DFT results

According to transition-state theory on ωB97M-V//r2SCAN+rVV10, the etch step (*O)3Si(OH) + HF(g) + H2O(g) → (*O)2SiF(OH) + *OH + H2O(g) (HF breaking the Si-O back bond, with H2O as the proton's relay) on α-cristobalite SiO2(101) with 4.9 single silanols per nm² (1.63 nm² cell) (remark: r2SCAN+rVV10 missed its lab check on barriers; the products lie above the transition state) has a log10 of the first-order rate constant in s⁻¹ for reaction of the adsorbed reactant at 25 °C of -8.1, a log10 of the first-order rate constant in s⁻¹ for reaction of the adsorbed reactant at 250 °C of 0.6 and a log10 of the first-order rate constant in s⁻¹ for reaction of the adsorbed reactant at 600 °C of 5.3.